{"formula": "RhPt₃Sb₈(0001) surface", "sg": "R3̄, no. 148", "case": "film 11.1 angstroms in thickness", "xc": "PET-OMat-S (machine-learned potential)", "specific surface energy [J/m2]": 0.8}
{"formula": "Sc4Au3Sn", "sg": "R-3m", "xc": "PET-MAD-S 1.6 (machine-learned potential)", "lowest zone-center optical phonon frequency (negative if imaginary) [cm-1]": 29.59}
{"formula": "Ni₂AlP", "sg": "P2₁/c, no. 14", "xc": "MACE-MPA-0 (machine-learned potential)", "B_0 [GPa]": 144}
{"formula": "LaNiSb", "sg": "P6₃/mmc, no. 194", "case": "Sb-site Si, 1/8 substitution", "xc": "mBEEF", "remark": "doubtful: it includes the strain energy of another functional's geometry", "substitution energy [eV]": 0.9}
{"formula": "LaY₃Sn₄", "sg": "Cm, no. 8", "xc": "DFT-PBEsol", "cell volume per atom [Å³ per atom]": 28}
{"formula": "Ti₆C₃N₂(110) surface", "sg": "C2/m, no. 12", "case": "film 8.7 angstroms in thickness", "xc": "PET-OMat-S (machine-learned potential)", "specific surface energy [J/m2]": 2.4}
{"formula": "HfTi₅Ga₆", "sg": "Immm, no. 71", "case": "neutral Hf antisite on the Ga site (next to 4 Ga, 2 Hf and 6 Ti), 36 atoms per supercell, pure elements as reference", "xc": "PET-OMAD-S (machine-learned potential)", "E_form [eV]": 1.6}
{"formula": "Zr4NiCu", "sg": "P4/mcc", "case": "neutral Cu vacancy, 24-atom cell", "xc": "DFT-PBEsol", "density of states within about 0.4 eV of the Fermi energy [states/eV per atom]": 1.153}
{"formula": "Co₇Ni₅", "sg": "Pmm2, no. 25", "xc": "BEEF-vdW", "density of states within about 0.4 eV of the Fermi energy [states/eV per atom]": 1.139, "spin polarization around the Fermi energy [%]": -71.08, "largest local spin magnetic moment μ_spin [Bohr magnetons]": 1.704}
{"formula": "SrPtPd₂As", "sg": "C2/m, no. 12", "case": "Sr-site Y, 1/6 substitution", "xc": "DFT-HSE06", "density of states within about 0.4 eV of the Fermi energy [states/eV per atom]": 0.344}
{"formula": "21R-silicon carbide", "case": "Si-site Pd (site 7 of 7), Pd doping level: 4.76%", "xc": "DFT-r2SCAN", "unit-cell edge length a [angstrom]": 3.091, "unit-cell edge length c [angstrom]": 53.17, "average distance from the dopant site to its 4 nearest neighbors [angstrom]": 2.065, "relative variation of the volume per atom [%]": 1.363}
{"formula": "K2Na2OBr2", "sg": "I4/mmm", "xc": "rSCAN", "remark": "doubtful: it includes the strain energy of another functional's geometry", "ΔH_mix relative to K₄OBr₂ (I4/mmm) and Na₄OBr₂ (I4/mmm) [meV per atom]": 77.87}